formula, symmetry, theory, result
Fr₂RuO₂F₄, C2/m, DFT (r2SCAN), average QTAIM atomic volume of Fr 37.3 Å³; average QTAIM atomic volume of Ru 9.5 Å³; average QTAIM atomic volume of O 16.3 Å³; average QTAIM atomic volume of F 15.3 Å³
Mg₂Al₃, R3̄m, DFT (r2SCAN), average QTAIM atomic volume of Mg 10.1 Å³; average QTAIM atomic volume of Al 23.0 Å³
Ba3Sr3In2Ga, P-62m, DFT (r2SCAN), average QTAIM atomic volume of Ba 36.0 Å³; average QTAIM atomic volume of Sr 27.7 Å³; average QTAIM atomic volume of In 66.8 Å³; average QTAIM atomic volume of Ga 53.4 Å³
Zr₅FePt₂, Pbam, DFT (r2SCAN), average QTAIM atomic volume of Zr 15.5 Å³; average QTAIM atomic volume of Fe 23.0 Å³; average QTAIM atomic volume of Pt 28.8 Å³
Fe₃Ga₂, R3̄m, DFT (r2SCAN), average QTAIM atomic volume of Fe 12.1 Å³; average QTAIM atomic volume of Ga 13.5 Å³
Tl₃SbO₇, Cmcm, DFT (r2SCAN), average QTAIM atomic volume of Tl 15.8 Å³; average QTAIM atomic volume of Sb 8.9 Å³; average QTAIM atomic volume of O 12.8 Å³
Cs₃Rb₃CaCl₈, R3̄m, r2SCAN+rVV10, average QTAIM atomic volume of Cs 38.6 Å³; average QTAIM atomic volume of Rb 28.5 Å³; average QTAIM atomic volume of Ca 13.3 Å³; average QTAIM atomic volume of Cl 37.6 Å³
Ba₂CeGaS₅, Cmc2₁, r2SCAN+rVV10, average QTAIM atomic volume of Ba 26.1 Å³; average QTAIM atomic volume of Ce 20.2 Å³; average QTAIM atomic volume of Ga 13.1 Å³; average QTAIM atomic volume of S 31.3 Å³
Bi₂ScO₄Cl, P4/mmm, DFT (r2SCAN), average QTAIM atomic volume of Bi 19.5 Å³; average QTAIM atomic volume of Sc 8.7 Å³; average QTAIM atomic volume of O 12.8 Å³; average QTAIM atomic volume of Cl 27.4 Å³
YAlGe, P6̄m2, DFT (r2SCAN), average QTAIM atomic volume of Y 16.8 Å³; average QTAIM atomic volume of Al 13.3 Å³; average QTAIM atomic volume of Ge 31.9 Å³
C17H13NO2, P21, r2SCAN+rVV10, average QTAIM atomic volume of C 9.5 Å³; average QTAIM atomic volume of H 6.1 Å³; average QTAIM atomic volume of O 16.3 Å³; average QTAIM atomic volume of N 14.3 Å³
K2C5O9N8, P-1, DFT (r2SCAN), average QTAIM atomic volume of K 21.5 Å³; average QTAIM atomic volume of C 7.0 Å³; average QTAIM atomic volume of O 15.2 Å³; average QTAIM atomic volume of N 11.1 Å³
CdGaICl4, C2/m, r2SCAN+rVV10, average QTAIM atomic volume of Cd 19.4 Å³; average QTAIM atomic volume of Ga 10.8 Å³; average QTAIM atomic volume of I 44.3 Å³; average QTAIM atomic volume of Cl 31.4 Å³
Sr2CoRuO6, C2/m, r2SCAN+U, average QTAIM atomic volume of Sr 15.4 Å³; average QTAIM atomic volume of Co 7.4 Å³; average QTAIM atomic volume of Ru 9.5 Å³; average QTAIM atomic volume of O 12.0 Å³
BaMg5, P6/mmm, DFT (r2SCAN), average QTAIM atomic volume of Ba 33.1 Å³; average QTAIM atomic volume of Mg 28.4 Å³
KTlCa₂F₈, Pmmm, DFT (r2SCAN), average QTAIM atomic volume of K 16.5 Å³; average QTAIM atomic volume of Tl 14.6 Å³; average QTAIM atomic volume of Ca 11.9 Å³; average QTAIM atomic volume of F 14.5 Å³
ZnAu₂F₈, P2₁/c, DFT (r2SCAN), average QTAIM atomic volume of Zn 8.6 Å³; average QTAIM atomic volume of Au 17.4 Å³; average QTAIM atomic volume of F 13.8 Å³
BiAlSe₂, R3̄m, r2SCAN+rVV10, average QTAIM atomic volume of Bi 33.7 Å³; average QTAIM atomic volume of Al 5.2 Å³; average QTAIM atomic volume of Se 30.1 Å³
LaYMg₆, P6̄m2, DFT (r2SCAN), average QTAIM atomic volume of La 31.5 Å³; average QTAIM atomic volume of Y 23.3 Å³; average QTAIM atomic volume of Mg 25.9 Å³
CsHgPaCl6, P-31c, r2SCAN+rVV10, average QTAIM atomic volume of Cs 41.0 Å³; average QTAIM atomic volume of Hg 45.9 Å³; average QTAIM atomic volume of Pa 17.6 Å³; average QTAIM atomic volume of Cl 32.9 Å³
Sc₇P₃, P6₃mc, DFT (r2SCAN), average QTAIM atomic volume of Sc 15.6 Å³; average QTAIM atomic volume of P 28.7 Å³
BaBi₄Cu₃O₁₂, Im3̄, r2SCAN+U, average QTAIM atomic volume of Ba 21.1 Å³; average QTAIM atomic volume of Bi 15.0 Å³; average QTAIM atomic volume of Cu 11.2 Å³; average QTAIM atomic volume of O 13.0 Å³
LaSnTe, P4/nmm, r2SCAN+rVV10, average QTAIM atomic volume of La 23.1 Å³; average QTAIM atomic volume of Sn 32.5 Å³; average QTAIM atomic volume of Te 38.7 Å³
Hg₄Br, C2/m, r2SCAN+rVV10, average QTAIM atomic volume of Hg 26.0 Å³; average QTAIM atomic volume of Br 30.7 Å³
Ag5SnSe6, C2/m, DFT (r2SCAN), average QTAIM atomic volume of Ag 18.8 Å³; average QTAIM atomic volume of Sn 17.0 Å³; average QTAIM atomic volume of Se 25.0 Å³
Zr₆MoAu, I4/mmm, DFT (r2SCAN), average QTAIM atomic volume of Zr 20.0 Å³; average QTAIM atomic volume of Mo 23.6 Å³; average QTAIM atomic volume of Au 25.5 Å³
NbVNi₁₄, P4/mmm, DFT (r2SCAN), average QTAIM atomic volume of Nb 11.8 Å³; average QTAIM atomic volume of V 9.1 Å³; average QTAIM atomic volume of Ni 11.1 Å³
Y₃CuZn₂, Cmmm, DFT (r2SCAN), average QTAIM atomic volume of Y 17.3 Å³; average QTAIM atomic volume of Cu 26.4 Å³; average QTAIM atomic volume of Zn 26.8 Å³
Sc2TaMn5B2, P4/mbm, DFT (r2SCAN), average QTAIM atomic volume of Sc 10.4 Å³; average QTAIM atomic volume of Ta 18.1 Å³; average QTAIM atomic volume of Mn 13.9 Å³; average QTAIM atomic volume of B 11.1 Å³
Y4CoZn3, P4/mmm, DFT (r2SCAN), average QTAIM atomic volume of Y 17.2 Å³; average QTAIM atomic volume of Co 25.3 Å³; average QTAIM atomic volume of Zn 27.0 Å³
CsAgYCl₅, C2/c, r2SCAN+rVV10, average QTAIM atomic volume of Cs 37.9 Å³; average QTAIM atomic volume of Ag 24.9 Å³; average QTAIM atomic volume of Y 13.9 Å³; average QTAIM atomic volume of Cl 34.0 Å³
Sc₂TaNbGe₂, P4̄m2, DFT (r2SCAN), average QTAIM atomic volume of Sc 12.2 Å³; average QTAIM atomic volume of Ta 18.2 Å³; average QTAIM atomic volume of Nb 17.0 Å³; average QTAIM atomic volume of Ge 27.1 Å³